Simulation summary

* Zr<sub>2</sub>Hf<sub>4</sub>C<sub>5</sub> (R-3m): r2SCAN a-axis length 3.637 Å, lattice constant c 42.33 Å